First-principles data

HSE06-D3(BJ)//r²SCAN+rVV10 predicts that the reaction O-AlH2(NEtMe2)* + H2O → O-AlH(OH)(NEtMe2)* + H2 (co-reactant's ligand exchange; following O-H* + AlH3(NEtMe2) → O-AlH2(NEtMe2)* + H2; the grafted Al is bonded to one O of the surface) on α-cristobalite SiO₂(101) surface with 4.9 single silanol groups/nm² (1.63 nm² surface cell) has a calculated thin-slab band gap including surface states before the reaction of 6.37 eV, a vacuum-aligned highest occupied eigenvalue of the initial slab of -7.17 eV, an E_LUMO − E_vac of the slab before reaction of -0.80 eV, a calculated thin-slab band gap including surface states at the transition state of 6.40 eV, a calculated band gap of the thin slab after the reaction step (surface states included, any gas-phase product removed) of 6.69 eV and a highest occupied level of the slab relative to the vacuum level after the reaction and removal of any gaseous product of -7.39 eV.

PBEsol on HSE06 geometries gives the complex formed by gallium-site scandium and gallium-site zinc in hexagonal GaN (charge 0, spin 1/2, about Cs symmetry, nucleus: Zn with 4 N at 1.97 to 2.22 Å, part of the defect, 2.22 Å from the atom with the most spin) a ⁶⁷Zn quadrupolar coupling constant CQ of 36.5 MHz and a site spin magnetisation (Voronoi-cell integration) of 0.036 electrons.

PBE0-D3(BJ) on r²SCAN+rVV10 geometries gives the reaction Al-N + H2S → Al-SH + H-N of one molecule with one Al-N bond in amorphous-phase AlN (lowest obtained in a survey of bonds of the same type) (remark: the same calculation in r2SCAN+rVV10 missed its lab check on reaction energies; a learned potential made the glass; the search is unsure in glasses with a metal; the attacked bond doesn't fully break) an overall reaction energy from the free gas molecule and guest-free glass to the product (negative if downhill) of -0.32 eV.

r²SCAN-D4//ωB97X-D3(BJ) predicts that the gas-phase dissociative electron attachment e⁻ + TiPh(OMe)3 → TiPh(OMe)2⁻ + OCH3 (remark: not checked against measurements) has a thermodynamic threshold (T = 0 K) of 3.78 eV.

r2SCAN gives a Zn atom (with a share of the trapped electrons; neighbours O at 1.90, 1.94 and 2.04 Å; nearest metal In at 2.53 Å; 2.26 Å from the defect) at interstitial H (charge -1; as a hydroxyl; nearest metals Zn at 2.3 Å, Zn at 2.4 Å, Zn at 2.5 Å, In at 2.5 Å and Zn at 2.8 Å) in amorphous indium gallium zinc oxide with an atomic ratio of In:Ga:Zn = 5:1:6 (remark: such values missed their lab check; a learned potential made the glass; it may ionize in a larger cell; metals trap two of the electrons, and in HSE06 such forms are almost never as stable as charge +1) a nuclear quadrupole coupling constant C_Q of ⁶⁷Zn of 16.5 MHz and an electric-field-gradient (EFG) asymmetry η of 0.57.

r²SCAN-D4/SMD//B3LYP-D4 with no outer waters gives the aqueous equilibrium [ZnI(H2O)5]⁺ + I⁻ ⇌ [ZnI2(H2O)2] + 3 H2O (remark: the same calculation in ωB97M-V/SMD missed its lab check; the method's mean absolute error on like measurements is 10.1 log units) a log10 of the complex formation constant at 25 °C of 5.9.

DD-r²SCAN predicts that the complex formed by phosphorus-site carbon and phosphorus on the indium site in ZB InP (most stable geometry for each charge state) has a P_min (q = 0), lowest principal value of the elastic dipole tensor Pij (P > 0 for expansion) of -19.3 eV, a middle principal value of the elastic dipole tensor Pij at q = 0 (positive = expands the crystal) of -17.3 eV and a P1 in the 0 charge state (elastic dipole principal values ordered P1 ≥ P2 ≥ P3, positive for dilatation of the crystal) of -10.9 eV.

DD-PBE0 on HSE06 geometries predicts that Mg on Al's site next to Zr on Al's site in α-Al2O3 [R-3c] (charge -1, spin 1/2, about C1 symmetry, nucleus: Al with 6 O at 1.80 to 2.00 Å, 3.27 Å from the atom with the most spin) (remark: the isotropic part lacks core polarization) has an isotropic component of the aluminum-27 hyperfine interaction of 15.0 MHz and a ²⁷Al anisotropic hyperfine constant b (A∥ = a + 2b) of 0.79 MHz.

r²SCAN+rVV10 gives a rearranged form of fluorinated β-Ga2O3(010), with terminal F and bridging F, after replacing 0.7 O per nm² by 2 F each (1.37 nm² cell) (remark: a rebuilt layer, which a real surface needn't reach) a number of severed backbonds in the slab cell of 2.

HSE06//r²SCAN+rVV10 predicts that the reaction O(surface) + 2 HBr(g) → 2 Br(surface) + H2O(g) on initially bare rutile SnO2(110), after replacing 3.1 O per nm² by 2 Br each (1.29 nm² cell) (remark: not checked against measurements; sensitive to the slab's thickness) has a mean ΔE_rxn from zero up to this coverage of -1.82 eV and a mean ΔE_rxn from 2.3 nm⁻² up to this coverage of -0.96 eV.

r2SCAN gives a Ga atom (bonded to 4 O; 3.48 Å from the defect) at interstitial H (charge +1; as a hydroxyl; nearest metals Ga at 2.4 Å, Zn at 2.5 Å, Ga at 3.1 Å, Ga at 3.2 Å and Ga at 3.3 Å) in amorphous indium gallium zinc oxide with an atomic ratio of In:Ga:Zn = 1:4:1 (remark: not checked against measurements; a learned potential made the glass; includes a lasting rearrangement of the glass; without the cell's charged background, about 0.2 eV higher per unit of positive charge; with the core hole its sign may differ) a Ga 1s binding energy shift without final-state effects, relative to the Ga average in the defect-free film of 0.34 eV and a Ga 1s binding energy shift in the initial-state approximation, relative to the same atom without the defect of 0.13 eV.

ωB97M-V//ωB97X-D3(BJ) gives the reaction Fe(CO)₄(PF₃)(g) → Fe(CO)₄(g) + PF₃(g) (remark: not checked against measurements; the double hybrid and the other functionals disagree; a ground state's spin is unsure) a bond cleavage energy at 0 K of 1.41 eV.

ωB97M-V/SMD//B3LYP-D4 predicts that the third transition state in the aqueous cleavage of the Si-N bond of Si(NHSiH3)F2-NHSiH3 (a cluster model of silicon nitride) by HF with HCl (3 further explicit waters, etchant at 1 mol/L, its parts already together, associative path; at this point: Si-O forms) has a Wiberg index of the scissile Si–N bond to the leaving group of 0.55, an IAO net charge q(Si) of the central atom of 1.97 e, an intrinsic atomic orbital (IAO) charge of the departing nitrogen of -0.96 e and a Wiberg bond index of the forming Si–O bond of 0.05.

r²SCAN+rVV10 gives the reaction H(g) + CH3* → CH4(g) (abstraction by a radical) at a surface C atom on otherwise H-covered diamond(110) (a neighbouring C bears H, 1.07 nm² cell) a transition-state interatomic distance of the H–C bond made in the reaction of 1.59 Å, a transition-state interatomic distance of the C–C bond broken in the reaction of 1.95 Å and a lower bound on the TS imaginary frequency of 1175 1/cm.

r²SCAN+rVV10 predicts that an m-ZrO₂ (010) slab in vacuum (P21/c, 5 cation layers) (bare surfaces) (remark: not checked against measurements) has a σ_surf along the 5.13 Å cell vector (tension-positive convention) of 0.36 N/m, a surface stress σs perpendicular to the 5.13 Å cell vector (negative if compressive) of 4.68 N/m and an absolute in-plane shear surface stress parallel to the 5.13 Å cell edge of 0.34 N/m.

PBEsol gives Hf-segregated Mo(001)/TiN(001) coincidence interface (Γ = 1/0.79 atoms/nm², 8:9 interface supercell, twisted by 45°, TiN lattice strained -0.7% and -0.7%) (remark: not checked against measurements; an idealized interface, with no sites tried inside the TiN) an impurity segregation energy from substitutional solution in bulk molybdenum, energetically most favourable site (negative if bound) of -1.19 eV.